Within LDA, Li$_3$SbO$_4$ (lithium orthoantimonate) in No. 218 is found to have a direction-averaged hole mass m$_h$ (harmonic mean) of 1.561 m0.